h-magnesia (P63/mmc, No. 194) by DFT-LDA (remark: doubtful: it includes the strain energy of another functional's geometry) => energy relative to the rocksalt structure 80.04 meV/atom
ScN (scandium mononitride) (P63/mmc, No. 194) by DFT (r2SCAN) (remark: doubtful: it includes the strain energy of another functional's geometry) => energy relative to the rocksalt structure 347.4 meV/atom
wurtzite lithium chloride by WC (remark: doubtful: it includes the strain energy of another functional's geometry) => energy relative to the rocksalt structure 17.94 meV/atom
GeSe (germanium monoselenide) (P63/mmc, No. 194) by PET-OMAD-S (machine-learned potential) (remark: doubtful: it includes the strain energy of another functional's geometry) => energy relative to the rocksalt structure 64.00 meV/atom